Crystal & Case & Method & Remark & ¹¹⁵In nuclear quadrupole coupling constant (C_Q) [MHz] \\
\hline
InGaZnO$_4$ (amorphous, low density, 5.24 g/cm³) & In atom (bonded to 5 O at 2.03 to 2.29 Å), pristine, quenched model 1 & LAK on r²SCAN geometries & such values missed their lab check, which had only other elements; a learned potential made the glass & -215 \\